DFT results

| compound | space group | method | highest polar longitudinal optical phonon frequency [cm⁻¹] |
|---|---|---|---|
| Sm<sub>2</sub>OSeF<sub>2</sub> | P6<sub>3</sub>/m, No. 176 | DFT-r2SCAN | 521 |
| tetragonal Pb<sub>2</sub>CsCl<sub>5</sub> | I4/mcm, No. 140 | r2SCAN and r2SCAN+rVV10 | 221 |
| beryllium telluride | F-43m, No. 216 | DFT-r2SCAN | 497 |
| potassium orthophosphate | Pnma, No. 62 | DFT-r2SCAN | 1071 |